DFT results

At the rev-vdW-DF2 level, rhombohedral GeBi2Se4 [R3m] shows an electron effective mass m* of 0.27 m_0. At the MS2 level, rhombohedral KScSeTe [R3m] shows an electron effective mass m* of 0.67 m_0. At the optB88-vdW level, orthorhombic yttrium copper tin sulfide (YCuSnS3) [Ama2] (remark: doubtful) shows an electron effective mass m* of 0.64 m_0. According to r2SCAN+D4, a free-standing 2D crystal of monoclinic CaSb2F12 [C2] (layer count 2) has an electron effective mass m* of 0.92 m_0. At the r2SCAN+D3(BJ) level, trigonal HgB2C8N8 [P-3m1] shows an electron effective mass m* of 1.34 m_0. According to r2SCAN, CaB2C2 [I4/mcm] (remark: doubtful: two programs disagree under PBEsol) has an electron effective mass m* of 0.64 m_0. At the r2SCAN level, rhombohedral magnesium cadmium zinc telluride (MgCdZn2Te4) [R3m] shows an electron effective mass m* of 0.12 m_0. At the r2SCAN+D3(BJ) level, monoclinic Hg3Mg6Se4S2Te3 [Cm] shows an electron effective mass m* of 0.13 m_0. At the HISS level, a free-standing 2D crystal of monoclinic BiSBr [P2_1/m] (1 layer thick) shows an electron effective mass m* of 0.29 m_0. At the HSE06 level, BeZnTe2 [P3m1] shows an electron effective mass m* of 0.36 m_0. At the r2SCAN level, monoclinic Pb2Sn2MgCdSe6 [C2] shows an electron effective mass m* of 0.27 m_0. At the mBEEF level, orthorhombic cesium sodium hydride (CsNa2H3) [Immm] shows an electron effective mass m* of 0.57 m_0. At the HSE06+D3(BJ) level, a free-standing 2D crystal of monoclinic Bi5SbS3Te6 [Cm] (layer count 2) shows an electron effective mass m* of 0.15 m_0. According to r2SCAN+D3(BJ), monoclinic aluminum gallium selenide (Al5GaSe6) [Cm] (remark: doubtful) has an electron effective mass m* of 0.46 m_0. According to HSE06+D3(BJ), a free-standing 2D crystal of monoclinic Sb2SSeI2 [Pm] (layer count 2) has an electron effective mass m* of 0.28 m_0. According to PBEsol, CsKSiF2Br2Cl2 [F222] has an electron effective mass m* of 0.57 m_0. According to rVV10, a free-standing 2D crystal of monoclinic zirconium titanium sulfide (Zr3Ti2S10) [C2/m] (layer count 2) has an electron effective mass m* of 0.77 m_0. According to PBEsol+D3, a free-standing 2D crystal of orthorhombic SrO4Cl2 [Ccce] (1 layer thick) has an electron effective mass m* of 0.88 m_0. At the HSE12s+SOC level, Cu2HgSiS3Se [Cm] shows an electron effective mass m* of 0.20 m_0. At the r2SCAN+D3(BJ) level, monoclinic In4Se5S3 [Cm] shows an electron effective mass m* of 0.21 m_0. According to r2SCAN+D3(BJ), a sheet of In6TeS2Se3 [Cm] (2 layers) has an electron effective mass m* of 0.19 m_0. At the PBEsol level, tetragonal Ca2CuAgTe2F2 [P-4m2] shows an electron effective mass m* of 0.22 m_0. According to PBEsol, monoclinic gadolinium scandium oxide (GdScO3) [P2_1/m] (remark: doubtful) has an electron effective mass m* of 8.55 m_0. According to PBEsol, monoclinic MgLi2SiSe2S2 [C2] (remark: doubtful) has an electron effective mass m* of 0.28 m_0. According to HSE06, monoclinic indium aluminum arsenide (InAl5As6) [C2] (remark: doubtful) has an electron effective mass m* of 0.32 m_0. According to r2SCAN, tetragonal Cs2ReFBr5 [I4mm] (remark: not the ground state) has an electron effective mass m* of 1.55 m_0. According to PBEsol, orthorhombic Mg4Zn4SeTe7 [Pmm2] has an electron effective mass m* of 0.14 m_0. At the r2SCAN+D3(BJ) level, a free-standing 2D crystal of monoclinic In3GaTeSe3 [Pm] (1 layer thick) shows an electron effective mass m* of 0.19 m_0. At the r2SCAN+D3(BJ) level, a free-standing 2D crystal of rhombohedral La2GeI2 [R-3m] (1 layer thick) shows an electron effective mass m* of 0.31 m_0. According to SCAN+rVV10, tetragonal beryllium silver tin selenide (BeAg2SnSe4) [I-4] has an electron effective mass m* of 0.11 m_0. At the PBEsol level, orthorhombic Rb2CuAuI2Br4 [Fmmm] shows an electron effective mass m* of 0.26 m_0. At the r2SCAN level, tetragonal francium rubidium niobium telluride (Fr2RbNbTe4) [I-42m] shows an electron effective mass m* of 0.85 m_0.